rhombohedral NaYIn<sub>2</sub>Br<sub>6</sub> (sodium yttrium indium bromide) (space group R3, No. 146) (+5.4% shear, axes [0001] and [11-20]) was studied in r²SCAN, where its lowest optical phonon frequency at Γ (imaginary shown as negative) equals 22.98 cm⁻¹, its mean clamped-ion dielectric constant equals 3.711 and its mean long-wavelength refractive index equals 1.926. CdZn6S7 (space group R3m) (+3.6% shear strain between [11-20] and [0001]) was studied in HSE06, where its lowest optical phonon frequency at Γ (imaginary shown as negative) equals 31.75 cm⁻¹. Within r²SCAN, triclinic AlCdGaNa<sub>2</sub>Se<sub>8</sub>Zn<sub>3</sub> (space group P1, No. 1) (constrained to the Na<sub>2</sub>CdZn<sub>3</sub>AlGaS<sub>8</sub> lattice) (remark: doubtful: this method may have relaxed the cell to another structure than the given one) is found to have a lowest optical phonon frequency at Γ (imaginary shown as negative) of 15.22 cm⁻¹ and a mean clamped-ion dielectric constant of 5.595. Within r²SCAN, tetragonal RbLiGa<sub>2</sub>S<sub>4</sub> (rubidium lithium gallium sulfide) (space group I-4, No. 82) ((100)-plane biaxial strain: +3%) is found to have a lowest optical phonon frequency at Γ (imaginary shown as negative) of -57.47 cm⁻¹. tetragonal TiIrCoGe (titanium iridium cobalt germanide) (space group I-4m2, No. 119) (uniaxial strain ε = +2% along [001]) was studied in PET-OMat-S (machine-learned potential), where its lowest optical phonon frequency at Γ (imaginary shown as negative) equals 127.7 cm⁻¹. monoclinic AgBS<sub>2</sub> (space group C2/c, No. 15) ((001)-plane biaxial strain: -3%) was studied in r2SCAN+D3(BJ) (remark: doubtful: it relaxed to a cell whose proportions differ from the given one's by over 8%), where its lowest optical phonon frequency at Γ (imaginary shown as negative) equals 14.93 cm⁻¹. Within HSE06, orthorhombic KCaBr<sub>3</sub> (potassium calcium bromide) (space group Cmcm, No. 63) is found to have a lowest optical phonon frequency at Γ (imaginary shown as negative) of 37.00 cm⁻¹. tetragonal ClLuO<sub>4</sub>Sb<sub>2</sub> (space group P4/mmm, No. 123) ((100)-plane biaxial strain: +1.6%) was studied in r²SCAN, where its lowest optical phonon frequency at Γ (imaginary shown as negative) equals 65.32 cm⁻¹, its mean clamped-ion dielectric constant equals 5.422 and its mean long-wavelength refractive index equals 2.329.